Computed values

The (10-10) face of Cu4Ge2Ti3 in P-62m (21.2 Å film) was studied in DFT (r2SCAN), where its specific surface energy equals 2.03 J/m². Neutral interstitial H in AgCaPt4 in F-43m (24-atom cell) was studied in DFT (r2SCAN), where its largest displacement magnitude among host-lattice atoms equals 0.218 Å. Ti2Al3 in P4/m was studied in PET-OMat-S (machine-learned potential), where its mean atomic volume equals 16.1 A^3/atom. Bi on the Pt site in L12-ordered CrPt3 (1 in 24) was studied in DFT (PBEsol) (remark: doubtful), where its total spin moment per cell equals 24 μ_B. Within PBEsol+D3(BJ), H substituting for O (site 3 of 3) in Sr2SnO4 in P42/ncm (1 in 16) (remark: doubtful: it includes the strain energy of another functional's geometry) is found to have a substitution energy E_sub of 4.76 eV. Within DFT (PBEsol), the (100) face of Al3As5B2 in Imm2 (3.7 Å film) is found to have a specific surface energy of 0.66 J/m². The (110) face of Au5Cu3 in P4/mmm (4.0 Å film) was studied in hybrid DFT (HSE06) (remark: doubtful: it includes the strain energy of another functional's geometry), where its specific surface energy equals 1.11 J/m². Y5SbBi4 in I4/m was studied in MACE-MPA-0 (machine-learned potential), where its c44 equals 21.33 GPa, its Poisson's ratio νH in the Hill approximation equals 0.254, its speed of sound (longitudinal, polycrystalline) equals 3.574 km/s, its transverse wave speed cT in a polycrystalline solid equals 2.053 km/s and its Debye temperature from elastic constants equals 214.8 K. A neutral Co-site vacancy in Co8FeS8 in Fm-3m (34-atom cell) was studied in hybrid DFT (HSE06), where its average DOS within approximately ±0.4 eV of the Fermi level equals 0.322 states/eV per atom. The (110) face of RhSbZn in F-43m (17.1 Å film) was studied in DFT (PBEsol), where its specific surface energy equals 1.08 J/m². W on the Mo site (next to 1 Mo and 7 Ta) in Mo3Ta4 in R3m (1 in 12) was studied in DFT (r2SCAN), where its average DOS within approximately ±0.4 eV of the Fermi level equals 0.816 states/eV per atom. Within DFT (r2SCAN), a neutral Hf-site vacancy in ordered Hf0.75Zr0.25C in Pm-3m (32-atom cell) (remark: doubtful: the cell's symmetry or starting geometry may have kept it from a lower structure) is found to have an average outward displacement of the defect's nearest neighbors of 0.113 Å and a largest displacement magnitude among host-lattice atoms of 0.117 Å. Cd12GdLa3 in P-6m2 was studied in DFT (PBEsol), where its net magnetization equals 0.45 μ_B/atom. As3BiLa4O4Ti2Zn2 in Fmm2 was studied in DFT (r2SCAN), where its avg. distance from Bi to its 4 NNs equals 2.796 Å. Ba5Ga in P4/mmm was studied in PET-MAD-S 1.6 (machine-learned potential), where its lowest zone-centre optic mode frequency (negative when imaginary) equals 22.47 cm-1. A (100) film of Zr2PdNi2 (about 10 Å thick (on the ordered crystal's own axes), with Cu for the outermost Ni) was studied in DFT (PBEsol), where its work function Φ equals 3.66 eV. Within DFT-LDA, Ba2H6Os in Fm-3m is found to have a computed widest band gap in the vicinity of the Fermi level of 1.795 eV and a computed HOMO-LUMO gap of 1.795 eV. Within PBEsol+DMFT, Zn on the Al site in AlCoIrTa in R3m (1 in 8) is found to have a long-time d-shell moment in the paramagnet (maximum over sites) of 1.547 μ_B and a max. instantaneous d moment of 1.864 μ_B. Bi substituting for Sn in Pb5Sn2Se7 in P-1 (1 in 4) was studied in SCAN+rVV10 (remark: doubtful: it includes the strain energy of another functional's geometry), where its substitution energy E_sub equals 0.70 eV. Within WC, Al on the Sn site in S4SnTi in P2221 (1 in 4) is found to have a total spin moment per cell of 0.984 μ_B and a largest local magnetic moment (spin contribution) of 0.197 μ_B. Within MS0, a neutral Rh-on-Hf antisite in Hf2RhV3 in R-3m (24-atom cell) is found to have an average DOS within approximately ±0.4 eV of the Fermi level of 0.998 states/eV per atom. Within PET-OMat-S (machine-learned potential), AuGa2La in Cmcm is found to have a Voigt–Reuss–Hill shear modulus of 39.55 GPa, an E_Hill of 100.7 GPa, a Poisson's ratio νH in the Hill approximation of 0.274, a speed of sound (longitudinal, polycrystalline) of 3.711 km/s, a transverse wave speed cT in a polycrystalline solid of 2.072 km/s and a Debye temperature from elastic constants of 247.3 K. Within DFT-LDA, the (110) face of BMg3N3 in P4/mmm (4.4 Å film) is found to have an ionization potential of 4.50 eV. Within DFT (PBEsol), the (100) surface of LaPdAuGe2 in P4/nmm (6.6 Å film) is found to have a specific surface energy of 1.24 J/m². Sb substituting for Ni in La2NiRuO6 in P21/c (1 in 4) was studied in hybrid DFT (HSE06) (remark: doubtful: it includes the strain energy of another functional's geometry), where its substitution energy E_sub equals 1.55 eV. The (0001) face of N2V3 in R-3c (9.4 Å film) was studied in DFT-LDA, where its average DOS within approximately ±0.2 eV of the Fermi level equals 0.859 states/eV per atom. Within rMS-RPBEl, SSb2Se2 in C2/m is found to have a median of the optical transition energies of 2.313 eV. Within DFT (r2SCAN), the (001) surface of BaAg2HfSe4 in I222 (8.5 Å film) is found to have an ionization potential of 5.59 eV. Within MS-PBEl, the (10-10) surface of Ca6NiSb2 in P-62m (21.4 Å film) is found to have a work function Φ of 2.67 eV. Within HISS, a film with its surfaces parallel to the (100) planes of GaInN3Y (about 11 Å thick (on the ordered crystal's own axes)) is found to have an ionization potential of 6.79 eV. Within r2SCAN+rVV10, Cu substituting for Ni in BaNiGa2 in Cmcm (1 in 8) (remark: doubtful: it includes the strain energy of another functional's geometry) is found to have a substitution energy E_sub of 0.26 eV. Within DFT-LDA, a 2D form of NbS2Te2W in Cm (2 layers) (remark: doubtful) is found to have a work function Φ of 5.18 eV.